formula, symmetry, case, method, remark, result
LiCrVO4, Imma, -, r2SCAN+U, -, bulk modulus 132 GPa
Sc₆Co₂Ge, #189, -, DFT (r2SCAN), the magnetic order is undecided, net moment 0.00 μB per atom
Ba₁₀Cu₅O₁₇, #2, -, r2SCAN+DMFT at 600 K, -, "magnetic ions' share of the states at the poorer edge of the gap by DMFT, taken as 0 if there is no gap or a wide band sets it 0.00 %"
Au₂MnAl, #225, -, PBEsol+DMFT at 600 K with a fixed double counting, -, "magnetic ions' share of the states at the poorer edge of the gap by DMFT, taken as 0 if there is no gap or a wide band sets it 0.00 %; mean lasting moment of the Mn atoms by DMFT 3.69 μB"
V₂Mo₂O₁₁, #166, -, r2SCAN+U, -, net moment 0.00 μB per atom
Ti₄ZnGa₅, #83, "double counting: fixed, bands: r2scan, kelvin: 600", r2SCAN+DMFT at 600 K with a fixed double counting, -, "magnetic ions' share of the states at the poorer edge of the gap by DMFT, taken as 0 if there is no gap or a wide band sets it 0.00 %"
ZrSe₅, #63, -, rev-vdW-DF2, -, volume 26.2 Å³ per atom
GaSiO3, P-31m, (10-11) surface, DFT (r2SCAN), -, surface energy 1.22 J/m²
elpasolite Rb₂KGaF₆, #225, -, DFT (r2SCAN), -, shear modulus 19 GPa; Young's modulus 50 GPa
CaAu₃Si, #129, -, DFT (r2SCAN), -, density 10.74 g/cm³; energy above competing phases 5 meV/atom; cohesive energy 3.96 eV/atom; states at Fermi level 0.41 per eV per atom
orthorhombic BaSi₂, #62, "temperature: 300, doping: 20", DFT (r2SCAN), -, complexity factor with 10²⁰ electrons per cm³ at 300 K 2.9; ratio of the best axis's peak power factor with electrons at 300 K to the worst axis's at that doping 2.9; complexity factor with 10²⁰ holes per cm³ at 300 K 1.5; ratio of the best axis's peak power factor with holes at 300 K to the worst axis's at that doping 7.3
ZrAgIn, #216, -, DFT (r2SCAN), -, bulk modulus 100 GPa